| crystal | case | method | remark | result |
|---|---|---|---|---|
| interstitial hydrogen near the interface between amorphous HfO₂ and the underlying amorphous InGa₃Zn₂O₈ | z = 3.3 Å into a-InGa₃Zn₂O₈ (z = 0 at interface 2), nearest bonded atoms 1 O at q = +1 and 1 O at q = -1 | HSE06 | one site in one model; one charge is only metastable; the glass itself may hold the carrier; includes a wider rearrangement of the stack; the H stays a proton, with its electrons on the stack's own atoms; not converged with the cell's size; a charge may be bound only by the small cell; this method missed its lab check | transition level above valence band of amorphous InGa3Zn2O8 (0/-1) 3.05 eV; transition level below conduction band of amorphous InGa3Zn2O8 (0/-1) -0.19 eV; transition level above valence band of amorphous HfO2 (0/-1) 2.89 eV; transition level below conduction band of amorphous HfO2 (0/-1) 2.67 eV |
| near-interface Ga vacancy in an a-Al₂O₃/a-InGa₃Zn₂O₈ stack | 2.2 Å deep in a-InGa₃Zn₂O₈, measured from interface 1 | r2SCAN | one site in one model; a metastable level in HSE06; the glass itself may hold the carrier; the defect moves or rebonds away from this site; includes a wider rearrangement of the stack; the same calculation in HSE06 missed its lab check | transition level above valence band of amorphous InGa3Zn2O8 (-1/-2) 0.82 eV |